| formula | space group | method | largest thickness-shear coupling k² [%] | maximum effective transverse piezoelectric coefficient e_31,f [C/m²] | highest figure of merit for piezoelectric energy harvesting [GPa] |
|---|---|---|---|---|---|
| MoMg₃O₆ | R3 | r2SCAN | 13.7 | 1.31 | 10.9 |
| Ba2MgHfS5 | Cmc21 | r2SCAN+rVV10 and r2SCAN | 1.5 | 0.38 | 1.2 |
| orthorhombic ZnGeN2 | Pna21 | r2SCAN | 1.8 | 0.59 | 3.6 |
| Ga₃Na₄Si₃O₁₂Cl sodalite | - | r2SCAN | 2.7 | 0.21 | 0.95 |